| formula | symmetry | case | method | remark | magnetization M [μ_B/atom] |
|---|---|---|---|---|---|
| BaMnPtO6 | P312 | (11-20) surface, 7.7 Å film | r2SCAN meta-GGA | doubtful | 0.3 |